{"compound": "Ca10N4SeS3", "space_group": "P1", "method": "GGA-PBEsol", "bulk modulus [GPa]": 63}
{"compound": "YLuGe2O7", "space_group": "C2", "method": "LC-ωPBE", "computed band gap [eV]": 11.26}
{"compound": "Ir4AgCu", "space_group": "Amm2", "system": "uniaxially strained by -1.2% along [010]", "method": "HISS+SOC", "density of states within about 0.2 eV of the Fermi level [states/eV per atom]": 0.549}
{"compound": "In2AlP3", "space_group": "Imm2", "method": "AM05", "hole mass (harmonic mean over directions) [m_e]": 0.238}
{"compound": "Tl2TiFCl4", "space_group": "P4/mmm", "method": "SevenNet-l3i5 (machine-learned potential)", "lowest optical phonon at the zone centre (negative if imaginary) [cm⁻¹]": 19.93}
{"compound": "SiC2N4", "space_group": "Pn-3m", "system": "(001) plane strained biaxially by +1%", "method": "r²SCAN", "energy relative to the unstrained cell [meV/atom]": -0.195, "mean in-plane stress, positive in tension [GPa]": -0.093}
{"compound": "SrEu4Mg", "space_group": "P4/mmm", "method": "r²SCAN", "volume [Å³ per atom]": 41.5}
{"compound": "Au7Cu2In2", "space_group": "Immm", "method": "r²SCAN", "density of states within about 0.4 eV of the Fermi level [states/eV per atom]": 0.297}